Compound, Symmetry, System, Method, Result
cubic ordered Mg0.25Zn0.75Se, P-43m, -, r2SCAN, lattice parameter along the a axis 5.736 Å
monoclinic intermetallic La3Ni4Ga2, C2/m, -, r2SCAN, lattice parameter along the a axis 10.29 Å; cell parameter along the b axis 4.229 Å; cell parameter along the c axis 8.176 Å
orthorhombic yttrium orthoaluminate, Pnma, "tantalum atom occupying an yttrium lattice site, 1 in every 8 substituted", HSE06, lattice parameter along the a axis 5.328 Å; cell parameter along the b axis 7.339 Å; cell parameter along the c axis 5.163 Å; avg. dopant–NN distance (8 neighbors) 2.340 Å; volumetric strain based on volume per atom -0.339 %
Sn3GeSi6, Cm, "P substituting for Si (site 3 of 6), 1 in 18", r2SCAN, lattice parameter along the a axis 7.136 Å; cell parameter along the b axis 4.118 Å; cell parameter along the c axis 16.85 Å; avg. dopant–NN distance (4 neighbors) 2.524 Å; volumetric strain based on volume per atom -0.039 %
tetragonal intermetallic AgCu4Al2, I4/mmm, -, r2SCAN, lattice parameter along the a axis 2.995 Å; cell parameter along the c axis 20.36 Å; density ρ 7.567 g/cm^3; nearest-neighbor distance averaged over all atoms 2.541 Å; minimum atomic pair distance r_min 2.508 Å
Cu3SbS4, Pmn21, "Co substituting for Cu (site 1 of 2), 1 in 12", r2SCAN, lattice parameter along the a axis 7.528 Å; cell parameter along the b axis 6.514 Å; cell parameter along the c axis 6.304 Å; avg. dopant–NN distance (4 neighbors) 2.126 Å; volumetric strain based on volume per atom -0.165 %
tetragonal sodium cadmium indium sulfide (NaCd2InS4), I-42m, -, PBEsol, lattice parameter along the a axis 6.035 Å; cell parameter along the c axis 11.24 Å; density ρ 3.982 g/cm^3; nearest-neighbor distance averaged over all atoms 2.510 Å; average bond length from Na to its 4 closest atoms 2.689 Å
In3Ga2Sn2, C2/m, -, r2SCAN, lattice parameter along the a axis 10.24 Å; cell parameter along the b axis 5.214 Å; cell parameter along the c axis 6.432 Å; density ρ 6.999 g/cm^3; nearest-neighbor distance averaged over all atoms 2.888 Å; lattice angle β of the conventional cell 94.36 °
Y2VIr3, R-3m, -, r2SCAN, lattice parameter along the a axis 5.561 Å; cell parameter along the c axis 11.91 Å
stibnite antimony trisulfide, -, "sodium atom occupying an antimony lattice site (3-fold site), 1 in every 16 substituted", r²SCAN+D3(BJ), lattice parameter along the a axis 11.68 Å; cell parameter along the b axis 3.815 Å; cell parameter along the c axis 10.90 Å; avg. dopant–NN distance (3 neighbors) 2.881 Å; volumetric strain based on volume per atom -1.273 %
TaNi2Te3, -, "Mn substituting for Ni (9-fold site) in a sheet, 1 in 12", r2SCAN, lattice parameter along the a axis 3.723 Å; cell parameter along the b axis 10.78 Å; distance between the outermost atomic planes 3.914 Å; avg. dopant–NN distance (9 neighbors) 2.691 Å; change in the in-plane area per atom 1.159 %
tetragonal intermetallic Y2PdIn8, P4/mmm, "tin atom occupying an indium lattice site (site 1 of 3), 1 in every 24 substituted", r2SCAN, lattice parameter along the a axis 4.673 Å; cell parameter along the c axis 11.99 Å; avg. dopant–NN distance (12 neighbors) 3.281 Å; volumetric strain based on volume per atom 0.181 %